[DFT-PBEsol] ordered Y5GaTe0.5S3.5(1 0 -2) (Pm): specific surface energy = 0.8 J/m2
[DFT-r2SCAN] Li17N6H (P31m), (11-21) surface (remark: may be polar): specific surface energy = 0.8 J/m2
[DFT-r2SCAN] BePtBr6(1 1 0) (Ibam): specific surface energy = 0.0 J/m2
[DFT-r2SCAN] YZrPt2(0 1 0) (Amm2): specific surface energy = 1.5 J/m2
[DFT-r2SCAN] SrCaBiTaO6(10-14) (R3) (remark: may be polar): specific surface energy = 1.0 J/m2
[DFT-r2SCAN] La2Mn2Ni15 (R-3m), (10-11) surface, another cut: specific surface energy = 1.7 J/m2
[DFT-r2SCAN] FeCo4Al(1 0 1) (C2/m): specific surface energy = 2.4 J/m2
[DFT-r2SCAN] SrPbGaTaO6(01-12) (R3): specific surface energy = 1.1 J/m2
[DFT-r2SCAN] Th3P4-type Pa3As4(1 0 0): specific surface energy = 1.2 J/m2
[DFT-r2SCAN] CsBaSr2Mg7Al9N16(1 3 0) (P1) (remark: may be polar): specific surface energy = 1.4 J/m2
[DFT-r2SCAN] Ta4Re3Pd(2 0 1) (P4/mmm): specific surface energy = 3.0 J/m2
[DFT-r2SCAN] YB2C(0 0 1) (Pbam): specific surface energy = 2.2 J/m2